First-principles data

Q: What does DD-PBE0 on HSE06 geometries give for a boron substitutional paired with a silicon interstitial in diamond cubic silicon (charge 0, spin 1/2, about Cs symmetry, nucleus: Si with 4 Si at 2.35 to 2.36 Å, 5.61 Å from the atom with the most spin, mean of 2 alike) (remark: this charge is never the stable one)?
A: The net spin within the atom's Voronoi cell is 0.021 electrons.